| formula | space group | functional | result |
|---|---|---|---|
| tetragonal Mg₂ZnN₂ | I4/mmm | r²SCAN | mass density 3.97 g/cc; E_hull (compound itself excluded from the hull) 62 meV atom⁻¹; cohesive energy of the solid 3.50 eV atom⁻¹ |
| Mg2CdZn2S5 | I-4m2 | r²SCAN | mass density 3.43 g/cc; E_hull (compound itself excluded from the hull) 26 meV atom⁻¹; cohesive energy of the solid 3.42 eV atom⁻¹ |
| tetragonal Ti₃Co₂Ga₃ | P4/mmm | r²SCAN | mass density 6.94 g/cc; E_hull (compound itself excluded from the hull) 71 meV atom⁻¹; cohesive energy of the solid 4.45 eV atom⁻¹; DOS at the Fermi level 0.31 per eV per atom |
| monoclinic Sn₅Se₇ | C2/m | r²SCAN | mass density 5.74 g/cc; E_hull (compound itself excluded from the hull) 29 meV atom⁻¹; cohesive energy of the solid 3.23 eV atom⁻¹; DOS at the Fermi level 0.17 per eV per atom |